Q: What does MACE-MPA-0 (machine-learned potential) give for RbK3Cu4O4 (Imm2)?
A: The bulk modulus B is 27 GPa.

Q: What does HSE06 give for monoclinic Sc₂YGaN₄ (#12)?
A: The bulk modulus B is 198 GPa.

Q: What does LDA give for rhombohedral In₃Al₂P₂Sb₃ (#160)?
A: The bulk modulus B is 57 GPa.

Q: What does HSE06 give for triclinic NaSeO₄ (#2)?
A: The bulk modulus B is 28 GPa.

Q: What does PBEsol give for monoclinic Ti₂Ru₂C₃ (#12)?
A: The bulk modulus B is 209 GPa.

Q: What does PET-OMat-S (machine-learned potential) give for orthorhombic HfZr₂Au₃Ag₃Zn₃ (#44)?
A: The bulk modulus B is 119 GPa.

Task: estimate the HSE06 result for cubic CaAl₂La (#225).
Answer: bulk modulus B 46 GPa

Task: estimate the r2SCAN result for AlPO4 (I-4).
Answer: bulk modulus B 24 GPa
In the lab, AlPO4 (berlinite, P3121) shows a bulk modulus of 29.3 GPa (single crystal, 298 K, adiabatic).

Task: estimate the LDA result for K2CdBr4 (C2/m) (remark: doubtful: it relaxed to a cell whose proportions differ from the given one's by over 8%).
Answer: bulk modulus B 25 GPa

Q: What does PET-OMat-S (machine-learned potential) give for tetragonal BaCaRh₂Ge₂ (#99)?
A: The bulk modulus B is 44 GPa.

Task: estimate the PBEsol result for orthorhombic Cu₂HgSnSe₂Te₂ (#42).
Answer: bulk modulus B 56 GPa

Task: estimate the PET-OMAD-S (machine-learned potential) result for rock-salt YSb (Fm-3m).
Answer: bulk modulus B 66 GPa
Experiment gives it a bulk modulus of 58 GPa.